Computed values

[a symmetry test for piezoelectricity] Bi2 O2 Se1 (space group I4/mmm): largest shear piezoelectric strain coefficient in any orientation = 0.0 pC/N